At the r²SCAN level, the (100) surface of Eu2CN2Cl2 (space group C2/m) (4.7 Å film) shows a net magnetic moment μ of 2.00 μB per atom.
At the r2SCAN+SOC level, a neutral missing palladium atom (VPd) (site 4 of 5) in Mg3Pd12Al (space group P4/mmm, #123) (32-atom cell) shows a density of states within about 0.4 eV of the Fermi energy of 0.743 states/eV per atom.
According to HISS, the (010) surface of CaSn2S5 (space group P-1) (12.8 Å film) has a calculated Eg (direct) of 2.241 eV.
At the vdW-DF2 level, V2Fe3Si (space group P63/mmc, #194) shows a net magnetic moment μ of 0.75 μB per atom.
At the r²SCAN level, β-RbCrCl3 (space group C2/m) (remark: not the ground state) shows a highest spin moment of any atom of 3.585 μ_B.
According to r²SCAN, Cl substituting for S (site 6 of 7) in MgCd2Zn4S7 (space group Cm) (1 in 14) has an a-axis length of 28.47 Å, a cell length b of 3.883 Å, a c-axis length of 5.633 Å, an average nearest-neighbor distance at the 4-coordinate dopant site of 2.667 Å and an atomic volume change ΔΩ/Ω0 of 1.387 %.
According to PBEsol, Hg8N4I3Cl (space group P-3m1) has a formation energy from the elements of 0.14 eV per atom.
At the TPSS level, arsenic substituting for germanium (AsGe) (site 2 of 3) in Ca2ZrPt3Ge4 (space group P-4m2, #115) (12.5% As) shows a density of states within about 0.4 eV of the Fermi energy of 0.436 states/eV per atom.
According to r²SCAN, a (10-10) film of Hf2Si (about 12 Å thick, with Ti for the outermost Hf) has a net magnetic moment μ of 0.20 μB per atom.
At the vdW-DF2 level, HfRh4Zn2Ga (space group P4/mmm, #123) shows a density of states within about 0.4 eV of the Fermi energy of 0.245 states/eV per atom.
According to LDA, monoclinic scandium oxyfluoride (010) (space group P21/c, #14) (7.7 Å film) has a CBM depth below vacuum of 1.29 eV.
At the r²SCAN level, Cd4ZnSe2S3 (space group P1, #1) shows a V/N of 25.4 Å³/atom.